Simulation summary

| compound | space group | system | theory | result |
|---|---|---|---|---|
| NbTe₂ | P6₃/mmc | nanosheet, 3L | OFR2 | DOS near EF (about ±0.2 eV) 0.710 states/eV per atom |
| Al₃IrFe₂ | P4/mmm | (110) face, 8.2 Å thick film | r²SCAN | DOS near EF (about ±0.2 eV) 0.729 states/eV per atom; spin polarisation near the Fermi level -37.20 %; maximum site-projected spin moment 2.528 μB |
| Mo₂Ti₃WC₆ | C2/m | (100) face, 9.2 Å thick film | r²SCAN | DOS near EF (about ±0.2 eV) 0.384 states/eV per atom |
| Al₃AuSc₂ | P6₃/mmc | (10-10) face, 4.6 Å thick film | PBEsol | DOS near EF (about ±0.2 eV) 1.075 states/eV per atom |
| NiTa₄P | P4/mcc | (101) face, 5.7 Å thick film | PBEsol | DOS near EF (about ±0.2 eV) 1.083 states/eV per atom |
| CuIr | - | film with its surfaces parallel to the (100) planes, ~11 Å slab cut parallel to {111} of the cubic parent structure, with Ag occupying the outermost Cu sites | HSE06 | DOS near EF (about ±0.2 eV) 0.854 states/eV per atom |
| Rh₅ScMg₄ | P4/mmm | (110) face, 4.4 Å thick film | LDA | DOS near EF (about ±0.2 eV) 1.143 states/eV per atom |
| Sr5Ca2 | C2/m | (010) surface, 8.7 Å film | r²SCAN | DOS near EF (about ±0.2 eV) 1.212 states/eV per atom |
| LaCu2P2 | P4/nmm | - | r²SCAN+SOC | DOS near EF (about ±0.2 eV) 0.169 states/eV per atom |
| TiWNb₂C₄ | R3m | (11-20) face, 6.2 Å thick film | r²SCAN | DOS near EF (about ±0.2 eV) 0.444 states/eV per atom |
| NiTaSi | R-3m | (10-11) face, 13.2 Å thick film | r²SCAN | DOS near EF (about ±0.2 eV) 0.697 states/eV per atom |
| Au₂YMg | P4/mmm | (110) face, 7.2 Å thick film | MS0 | DOS near EF (about ±0.2 eV) 0.550 states/eV per atom |